At the r2SCAN+rVV10 level, Rb2LiNbSe4 (Fddd) shows an average atomic basin volume of rubidium from Bader analysis of 30.5 Å³, an average atomic basin volume of lithium from Bader analysis of 3.5 Å³, an average atomic basin volume of niobium from Bader analysis of 15.8 Å³ and an average atomic basin volume of selenium from Bader analysis of 42.9 Å³.